First-principles data

| formula | space group | functional | ΔH<sub>mix</sub> relative to TiGeO<sub>4</sub> (P21/c) and HfGeO<sub>4</sub> (P21/c) [meV per atom] |
|---|---|---|---|
| Ge<sub>2</sub>HfO<sub>8</sub>Ti | P-1 | DFT-PBEsol | 6.628 |